Calculated properties

tetragonal AgAlTe2 (I-42d) / r2SCAN / electronic contribution to the dielectric constant: 7.61
hexagonal Ca5V3O13 (P63/m) / HSE06, on the structure from r2SCAN / electronic contribution to the dielectric constant: 3.23
triclinic Nb2MoO8 (P1) / r2SCANh / electronic contribution to the dielectric constant: 4.57 / lowest Γ-point optical vibrational wavenumber: 62 cm-1 / maximum zone-center phonon frequency with LO-TO splitting: 1020 cm-1
melilite-type Sr2ZnSi2O7 / r2SCAN0 / electronic contribution to the dielectric constant: 2.67 / lowest Γ-point optical vibrational wavenumber: 76 cm-1 / maximum zone-center phonon frequency with LO-TO splitting: 1106 cm-1